DFT results

[HSE06] Tl4UO5 in I4/m: calculated band gap = 2.48 eV
[HSE06+D3] hexagonal K2LiBi in P6_3/mmc: net moment = 0.00 μB per atom
[r2SCAN] rhombohedral Ni4As3Te2 in R3m: density = 7.44 g/cm³, energy above competing phases = 6 meV/atom, cohesive energy = 3.79 eV/atom, states at Fermi level = 0.50 per eV per atom
[DD-r2SCANH] ScO(OH) in Pmn21: excess of the least direct gap over the band gap by DD-r2SCANH = 0.11 eV
[PBE] tetragonal CsPt2Sn2 in I4/mmm, (001)-oriented surface, another cut: surface energy = 0.34 J/m²
[r2SCAN] orthorhombic W3MoC4 in Imm2: density = 13.89 g/cm³, energy above competing phases = 1 meV/atom, cohesive energy = 7.67 eV/atom, states at Fermi level = 0.15 per eV per atom
[LDA] WC/2.8 nm HfO2/0.4 nm SiO2 (O plane: 1 N, contact plane: 2 Pt + 1 Re): threshold voltage = 0.414 V, log10 of the gate leakage = -7.36 A/cm², channel charge = 4.52 10¹²/cm², effective work function = 4.62 eV, work of separation = 4.87 J/m²
[r2SCAN+rVV10] tetragonal PbThOS2 in P4/nmm: net moment = 0.00 μB per atom
[r2SCAN] orthorhombic YNiGeSi in Cmcm: volume = 16.8 Å³ per atom
[r2SCAN+rVV10] LuCBr in C2/m: volume = 20.0 Å³ per atom
[r2SCAN] EuNi2Ge2 in I4/mmm: density = 8.16 g/cm³, energy above competing phases = -33 meV/atom, cohesive energy = 4.45 eV/atom, states at Fermi level = 0.84 per eV per atom
[PBEsol] InSe: monolayer InSe with 1 Au and 2 O added, and 1 Se removed, structure 43bd14: energy from the start = -1.67 eV